DFT results

| crystal | space group | case | method | remark | result |
|---|---|---|---|---|---|
| ordered Ga₀.₅Al₀.₅As₀.₅Sb₀.₅ | P3m1 | -1% biaxial strain in the (0001) plane | SCAN | - | harmonic mean of the directional hole effective masses 0.157 m_e |
| ordered Hf₀.₂₅Zr₀.₇₅O₂ | Amm2 | -3% biaxial strain in the (001) plane, other dimensions held | GGA-PBEsol | doubtful | harmonic mean of the directional hole effective masses 1.171 m_e |
| Ga4HfO8 | C2/m | - | GGA-PBEsol | doubtful | harmonic mean of the directional hole effective masses 3.402 m_e |
| HfSi₅C₆ | R3 | - | GGA-PBE | doubtful | harmonic mean of the directional hole effective masses 1.128 m_e |
| LiCaP | P-62m | +1% biaxial strain in the (0001) plane | AM05 | - | harmonic mean of the directional hole effective masses 0.317 m_e; E_strained − E_unstrained 1.191 meV per atom; average of the two in-plane principal stresses (tension taken as positive) 1.022 GPa |
| Ti₂Ni₂AlP | R3m | - | r²SCAN | - | harmonic mean of the directional hole effective masses 0.818 m_e |
| Mg₄Zn₃O₇ | R-3m | +2.25% uniaxial strain along [0001] | GGA-PBEsol | - | harmonic mean of the directional hole effective masses 1.096 m_e; E_strained − E_unstrained 4.068 meV per atom; uniaxial tensile stress (negative in compression) 6.349 GPa |
| GaAlO3 | R3c | -0.5% biaxial strain in the (0001) plane | PW91 | - | harmonic mean of the directional hole effective masses 1.450 m_e |
| ordered Sc₀.₅In₀.₅N | P4/mmm | - | DFT-LDA | - | harmonic mean of the directional hole effective masses 0.502 m_e; G_VRH 128.9 GPa; Young's modulus (Voigt–Reuss–Hill average) 321.1 GPa; single-crystal elastic constant C11 409.2 GPa; single-crystal elastic constant C12 96.12 GPa |
| TaSbO₅ | Amm2 | - | GGA-PBE | - | harmonic mean of the directional hole effective masses 2.209 m_e |
| ZrTiN₂O | Cm | at 10 GPa | GGA-PBE | - | harmonic mean of the directional hole effective masses 0.854 m_e |
| ScTaO4 | P21/c | -3.6% biaxial strain in the (001) plane, other dimensions held | GGA-PBE | doubtful | harmonic mean of the directional hole effective masses 1.436 m_e; E_strained − E_unstrained 43.46 meV per atom |
| Cs₂PbSnI₆ | Pmc2₁ | +1.5% biaxial strain in the (001) plane, other dimensions held | DFT-LDA | doubtful | harmonic mean of the directional hole effective masses 1.257 m_e |
| Pb6SeTe5 | P-3m1 | -2% uniaxial strain along [11-20] | r²SCAN | doubtful | harmonic mean of the directional hole effective masses 0.129 m_e |
| Na₄SnO₃ | Cc | -0.8% biaxial strain in the (100) plane | GLLB-SC | - | harmonic mean of the directional hole effective masses 2.114 m_e |
| SnSi₆C₇ | R3m | - | GGA-PBEsol | - | harmonic mean of the directional hole effective masses 0.608 m_e |
| H₂Cd₂SiO₅ | Imm2 | - | GGA-PBEsol | - | harmonic mean of the directional hole effective masses 2.479 m_e |
| ordered Cd₀.₂₅Zn₀.₇₅O | Amm2 | -1% biaxial strain in the (001) plane | GGA-PBE | doubtful: the gap is so narrow that the bands may be inverted | harmonic mean of the directional hole effective masses 0.159 m_e |
| Ga₅AlN₆ | P31m | - | DFT-LDA | - | harmonic mean of the directional hole effective masses 0.446 m_e |
| h-boron nitride | P6₃/mmc | - | DFT-LDA | doubtful | harmonic mean of the directional hole effective masses 0.878 m_e |
| InAu₇O₄ | C2/m | +1% biaxial strain in the (100) plane | GGA-PBE | doubtful | harmonic mean of the directional hole effective masses 1.150 m_e |
| ordered Hf₀.₅Zr₀.₅GeO₄ | Amm2 | - | r²SCAN | doubtful | harmonic mean of the directional hole effective masses 1.551 m_e |
| TaNbO₅ | P2₁/m | - | GGA-PBE | - | harmonic mean of the directional hole effective masses 2.350 m_e |
| ordered Na₀.₅Li₀.₅Ta₀.₅Nb₀.₅Se₃ | R3 | - | GGA-PBE | - | harmonic mean of the directional hole effective masses 0.593 m_e |
| spinel Y2CdS4 | Fd-3m | - | r2SCAN+D3(BJ) | - | harmonic mean of the directional hole effective masses 0.567 m_e |
| MoSeTe | P-6m2 | - | DFT-LDA | doubtful | harmonic mean of the directional hole effective masses 0.947 m_e |
| ordered Hf₀.₅Zr₀.₅O₂ | Pc | -0.5% biaxial strain in the (001) plane | GGA-PBEsol | - | harmonic mean of the directional hole effective masses 1.868 m_e; E_strained − E_unstrained 0.839 meV per atom; average of the two in-plane principal stresses (tension taken as positive) -2.090 GPa |
| ordered ZnS₀.₂Se₀.₄Te₀.₄ | Imm2 | -2.4% uniaxial strain along [100] | GGA-PBEsol | - | harmonic mean of the directional hole effective masses 0.209 m_e; E_strained − E_unstrained 3.566 meV per atom; uniaxial tensile stress (negative in compression) -1.915 GPa |
| Sr₃SeTe₂ | P-6m2 | - | r²SCAN | - | harmonic mean of the directional hole effective masses 0.582 m_e |
| Sn3S4Se2 | P-3m1 | +0.75% biaxial strain in the (0001) plane | DFT-LDA | - | harmonic mean of the directional hole effective masses 0.641 m_e |
| WMoS2Se2 | Cm | +1.2% uniaxial strain along [001] | PBE+D3(BJ) | - | harmonic mean of the directional hole effective masses 0.736 m_e; E_strained − E_unstrained 1.527 meV per atom; uniaxial tensile stress (negative in compression) 2.315 GPa |
| LiLa₂FeO₆ | R-3 | -1.2% biaxial strain in the (0001) plane | r²SCAN | doubtful | harmonic mean of the directional hole effective masses 1.390 m_e |